Compound  Space group  Theory  ⟨ε_2^inter⟩ (λ = 800–2500 nm)  Volume-normalized absorption cross-section of a small spherical particle in water, averaged over λ = 700–1350 nm [μm² per μm³]  Volume-normalized absorption cross-section of a small spherical particle in water, averaged over λ = 400–700 nm [μm² per μm³]
Co₄Sc₄Ge₇  I4/mmm  r²SCAN  37.0  6.3  14.0
kotulskite (PdTe)  -  r²SCAN  43.0  3.3  34.8
Ga₃Co₂Tm  Cmcm  r²SCAN  38.9  5.6  15.3
Rh₆HoGe₄  P-6m2  r²SCAN  36.0  4.5  14.1
RhPrCa₂  Cmcm  r²SCAN  34.2  6.4  21.7
Ti3WN4  Pm-3m  r²SCAN  19.3  1.18  43.6
BiSc4Te3  I4/mmm  r²SCAN  4.9  16.3  14.1
Mn₂BiO₆  P-31m  r²SCAN  6.8  7.8  6.7
hexagonal Ta₂N  P-31m  r²SCAN  20.9  4.3  10.7
Pd₄CaTe₂  P4₂/mnm  r²SCAN  17.7  6.0  18.6
Zr₄CN₃  R-3m  r²SCAN  15.8  1.47  46.2
Ca4Au5Ge3  Pm  r²SCAN  32.8  6.7  16.4